We ran DFT (PBEsol) on Ti3WZn2 (space group P4/mmm) and found that its average volume per atom is 15.3 A^3/atom. When the silver tin bromide AgSn₂Br₅ (space group C2/c) is calculated with DFT (PBEsol), the average volume per atom is 27.7 A^3/atom. When the cadmium tin selenide Cd₅Sn₃Se₈ (space group R3̄m) is calculated with DFT-LDA, the average volume per atom is 23.4 A^3/atom. We ran WC on the scandium sulfide Sc₂S (space group P3̄m1) and found that its average volume per atom is 20.1 A^3/atom. When Bi₂OS₂ (space group C2/m) is calculated with rVV10, the average volume per atom is 24.0 A^3/atom. We ran vdW-DF2 on Cd₃ZnSe₂Te₂ (space group P3m1) and found that its average volume per atom is 34.1 A^3/atom. We ran HSE06 hybrid DFT on CdHgZn₄S₄Se₂ (space group Cm) and found that its average volume per atom is 22.7 A^3/atom. We ran r2SCAN meta-GGA on chalcopyrite ZnSnP2 (space group I-42d) and found that its average volume per atom is 22.6 A^3/atom. When Ga₃AlAs₃P (space group R3m) is calculated with DFT-LDA, the average volume per atom is 21.6 A^3/atom. We ran DFT (PBEsol) on Cd4SSeTe2 (space group R3m) and found that its average volume per atom is 30.1 A^3/atom. We ran r²SCAN+rVV10 on the yttrium nickel boride YNiB₂ (space group Amm2) and found that its average volume per atom is 13.5 A^3/atom. We ran r²SCAN+SOC on the indium selenide In₃Se₂ (space group C2/m) and found that its average volume per atom is 27.0 A^3/atom. When MgTi₅ intermetallic (space group P6̄m2) (external pressure of 5 GPa) is calculated with HSE03, the average volume per atom is 17.2 A^3/atom. We ran HSE06 hybrid DFT on CdZn3STe3 (space group Amm2) and found that its average volume per atom is 28.0 A^3/atom. When the zirconium vanadium nitride ZrV₂N₃ (space group P4/nmm) is calculated with DFT (PBEsol), the average volume per atom is 9.8 A^3/atom. We ran DFT-LDA on YBiO₂F₂ (space group P4̄m2) and found that its average volume per atom is 13.3 A^3/atom. When the lanthanum zirconium nitride LaZrN₂ (space group R3̄m) is calculated with MS0, the average volume per atom is 14.5 A^3/atom. When ScInN2 (space group R3m) (-0.75% uniaxial strain along [0001]) is calculated with PET-MAD-S 1.6+D3(BJ) (machine-learned potential), the average volume per atom is 14.9 A^3/atom. We ran r²SCAN+rVV10 on the indium aluminum gallium nitride In₅AlGa₂N₈ (space group Cm) and found that its average volume per atom is 13.7 A^3/atom. We ran optB88-vdW on CsRbS2 (space group Pmc21) and found that its average volume per atom is 31.9 A^3/atom. We ran MACE-MPA-0 (machine-learned potential) on the tantalum niobium vanadium nitride Ta₃NbVN₅ (space group P3m1) and found that its average volume per atom is 10.5 A^3/atom. When CrMoSi₃C₅ (space group R3m) is calculated with r2SCAN meta-GGA, the average volume per atom is 11.1 A^3/atom. When Hg₂Zn₃S₂Se₃ (space group R3m) is calculated with PET-OMat-S (machine-learned potential), the average volume per atom is 24.9 A^3/atom. When the ruthenium nickel phosphide RuNiP (space group P6̄2m) is calculated with DFT (PBEsol), the average volume per atom is 11.5 A^3/atom. When RuAg₄ intermetallic (space group R3̄m) is calculated with HISS (remark: doubtful), the average volume per atom is 17.1 A^3/atom. When stannite-type Cu₂ZnSiTe₄ (ε_[110] = -1.5%, uniaxial) is calculated with PET-OMAD-S (machine-learned potential), the average volume per atom is 26.0 A^3/atom. When the yttrium hafnium nitride YHf₂N₃ (space group I4/mmm) is calculated with r2SCAN meta-GGA, the average volume per atom is 12.5 A^3/atom. When the sodium mercury fluoride Na₂HgF₅ (space group P4/mmm) is calculated with r2SCAN meta-GGA, the average volume per atom is 17.7 A^3/atom. When Cu₇Ga intermetallic (space group Fm3̄m) is calculated with WC, the average volume per atom is 11.9 A^3/atom. We ran HSE06 hybrid DFT on Hf3TiRh4As4 (space group P-43m) and found that its average volume per atom is 17.8 A^3/atom. When the indium aluminum sulfide InAlS₂ (space group Cc) is calculated with PET-OMAD-S (machine-learned potential), the average volume per atom is 23.2 A^3/atom. We ran r²SCAN+rVV10 on VPb2I6 (space group C2/m) and found that its average volume per atom is 39.5 A^3/atom.